First-principles data

1. AgSeO3 (P21/m): PBEsol elastic Debye temperature 341.3 K
2. ordered Zr0.5Ti0.5GeO4 (#71): PBEsol elastic Debye temperature 688.0 K
3. TiRuGe (P-6m2): PBEsol elastic Debye temperature 310.4 K
4. SrV2O6 (#12): PBEsol elastic Debye temperature 319.8 K
5. ordered Sn0.1Ge0.3Si0.6 (#119): LDA elastic Debye temperature 456.1 K
6. Cs2K2ZnP2 (#166): SOGGA elastic Debye temperature 162.1 K
7. ZrTaW2Si2 (#42): PBEsol elastic Debye temperature 404.9 K
8. TaTiAu8 (#65): PBEsol elastic Debye temperature 200.8 K
9. Cu2ZnPbS2Se2 (#42): PBEsol elastic Debye temperature 230.3 K
10. TiNiCuAl (F-43m): PBEsol elastic Debye temperature 464.2 K
11. AgZnSO4F (#15): CAM-B3LYP elastic Debye temperature 309.5 K
12. Sr2MgCu (#99): PBEsol elastic Debye temperature 210.5 K
13. GaAlBP3 (#44): PET-MAD-S 1.6 (machine-learned potential) elastic Debye temperature 588.9 K
14. Ta2FeCoCu4 (#65): PBEsol elastic Debye temperature 295.8 K
15. ordered RuAl0.5Ga0.5 (#123): PBEsol elastic Debye temperature 483.4 K
16. MnCo2Pb (#225): PBEsol elastic Debye temperature 337.6 K